crystal  symmetry  case  method  remark  result
Ca-Pd-Bi compound CaPdBi  -  (100)-oriented slab, about 11 Å thick (on the ordered crystal's own axes), with Zn for the outermost Bi  HSE12  -  DOS near E_F (about ±0.2 eV) 0.371 states/eV per atom
Zr-Cu-Al compound Zr5Cu2Al  I4/mmm  (100)-oriented surface, 10.7 Å film  DFT-r2SCAN  -  mean distance to the closest neighbouring atom 2.788 Å; geometric slab thickness excluding atomic radii 8.757 Å; minimum interatomic distance 2.654 Å
GeSi5  Cc  point defect Vac(Si)^{0} (site 1 of 5), 72-atom cell  DFT-PBEsol  doubtful: a label or description may not fit the structure that was computed  total magnetization of the cell 0.500 μ_B; largest local magnetic moment (spin contribution) 0.084 μ_B
Cd2ZnS2Se  Cmc21  -  DFT-PBEsol  -  bulk modulus B 63 GPa
LaYSeS(11-20)  R3m  12.1 Å film  DFT-PBEsol  -  DOS near E_F (about ±0.2 eV) 0.485 states/eV per atom
Ru-Sn compound Ru5Sn7  I4mm  point defect In(Sn) (site 3 of 3), 1 in 21  r2SCAN+SOC  doubtful: it includes the strain energy of another functional's geometry  substitutional energy 0.16 eV
NaTlCdTe2 (sodium thallium cadmium telluride)  C2/m  point defect Vac(Tl)^{0}, 30-atom cell, from the pure elements  DFT-r2SCAN  -  E_f 1.41 eV
ordered Zr0.8Ti0.2In(110)  P4/mmm  8.7 Å film  PET-OMAD-S (machine-learned potential)  -  specific surface energy 1.35 J m-2
Ca-Rh-Pt-Sn compound Ca2RhPt3Sn4  P-4m2  point defect Vac(Ca)^{0}, 30-atom cell, from the pure elements  DFT-HSE06  doubtful: it includes the strain energy of another functional's geometry  E_f 3.24 eV
Ho2SbO2  I4/mmm  -  DFT-r2SCAN  -  magnetization M 1.56 μB per atom
Zr-Fe-Ga compound ZrFe5Ga7  C2  point defect Vac(Ga)^{0} (next to 6 Fe, 7 Ga and 1 Zr), 26-atom cell, from the pure elements  WC  doubtful: it includes the strain energy of another functional's geometry  E_f 2.05 eV
Y-Rh-Au compound Y5Rh2Au  Fmmm  point defect Vac(Rh)^{0}, 32-atom cell  v2-sregTM  -  DOS near E_F (about ±0.4 eV) 0.981 states/eV per atom
CuPt-ordered InP0.5As0.5(11-20)  R3m  8.5 Å film  HSE06@PBE  -  theoretical E_g 1.60 eV
LaRu2Sb2 (lanthanum ruthenium antimonide)  Cmme  -  DFT (LDA)  -  DOS near E_F (about ±0.4 eV) 0.669 states/eV per atom
Cu3AsS4  I-42m  In substituting for As, 1 in 4  rev-vdW-DF2  -  DOS near E_F (about ±0.4 eV) 0.403 states/eV per atom
Sr2SnO4 (strontium tin oxide)  P4_2/ncm  point defect Ba(Sr), 1 in 8  GAM  doubtful: it includes the strain energy of another functional's geometry  substitutional energy 0.19 eV
TiNb2WC2  Pm  O substituting for C (next to 5 Nb and 1 Ti), 1 in 8  r2SCAN+D3(BJ)  doubtful: it includes the strain energy of another functional's geometry  substitutional energy -2.79 eV
NbRu5  Cmmm  -  DFT-PBEsol  -  V/N 14.0 Å3/atom
Sr3CuPtO6 (strontium copper platinum oxide)  C2/c  point defect In(Pt), 1 in 4  DFT-HSE06  not the ground state  theoretical energy separation between the highest filled and lowest empty states 0.251 eV; total magnetization of the cell 3 μ_B; largest local magnetic moment (spin contribution) 0.677 μ_B
CdTaNbO6 (cadmium tantalum niobium oxide)  Cm  -  MS-PBEl  -  ΔH_mix relative to CdTa2O6 (C2/m) and CdNb2O6 (C2/m) -0.172 meV atom⁻¹
Ca2CdAsBi(010)  Cmc2_1  8.1 Å film  DFT-r2SCAN  -  VBM depth below vacuum 3.09 eV
CuBiHfS4 (copper bismuth hafnium sulfide)  Imma  point defect Ti(Hf), 1 in 4  DFT-r2SCAN  -  lattice constant a 7.449 Å; lattice parameter b 7.568 Å; unit-cell edge length c 10.85 Å; average nearest-neighbor distance at the 6-coordinate dopant site 2.498 Å; relative variation of the volume per atom -1.419 %
ilmenite-type CaSnO3  -  point defect Sr(Ca), 1 in 6  PET-OMat-S (machine-learned potential)  -  substitutional energy 0.37 eV
Ti4W  P21/m  (001) surface, 6.9 Å film  r2SCAN+SOC  -  electron work function 3.28 eV
Sr2Zn3Ga4Ge (strontium zinc gallium germanide)  P-4m2  point defect O(i)^{0}, 30-atom cell, from the pure elements  N12  doubtful: it includes the strain energy of another functional's geometry  E_f -2.47 eV
hexagonal ZnIn2S4  P-3m1  point defect As(S) (site 1 of 4), 1 in 24  rev-vdW-DF2  doubtful: the moment doesn't fit the electron count, so bands are partly filled on this k-mesh  total magnetization of the cell 0.778 μ_B; largest local magnetic moment (spin contribution) 0.109 μ_B
AgBC4N4  P-43m  Cl substituting for C, 1 in 12  DFT-r2SCAN  -  total magnetization of the cell 1 μ_B; largest local magnetic moment (spin contribution) 0.619 μ_B
Ag2Zn8Ga  C2/m  (100) surface, 13.4 Å film  DFT-r2SCAN  -  electron work function 4.16 eV
NbMo2SSe5  -  point defect Vac(Se)^{0} (site 1 of 5) in a sheet, 27-atom cell  DFT-r2SCAN  doubtful  electron work function 5.48 eV
Sc-Ru-Bi compound ScRu2Bi  Fm-3m  (110)-oriented surface, 4.5 Å film  DFT-PBEsol  -  electron work function 3.54 eV
CrTiZrN3 (chromium titanium zirconium nitride)  I4mm  -  PET-OMat-S (machine-learned potential)  -  elastic constant C44 91.54 GPa; Voigt-Reuss-Hill Poisson ratio ν_VRH 0.267; aggregate compressional wave velocity V_P 7.935 km/s; transverse wave speed c_T in a polycrystalline solid 4.472 km/s; θ_D from elastic constants 678.3 K
Hf4C2AsS  P-6m2  point defect Si(As), 1 in 4  DFT-r2SCAN  -  DOS near E_F (about ±0.4 eV) 0.343 states/eV per atom